Q: What does RPBE ΔSCF on r2SCAN+rVV10 geometries give for a surface W atom (bonded to 10 W, and to Cl of the adsorbate; level with the adsorbate-free surface's top heavy atom; one of 3 alike) beside intact adsorbed SiHCl3 on bare (110)-oriented tungsten surface (adsorption density 0.88 nm⁻²) (remark: its lab check passed, but had no case like this; at best metastable, as a reacted form is lower)?
A: The tungsten 4f7/2 electron binding energy below the Fermi level after calibration against a single experimental peak is 31.22 eV and the W 4f7/2 chemical shift referenced to the substrate's own W 4f7/2 line is -0.17 eV.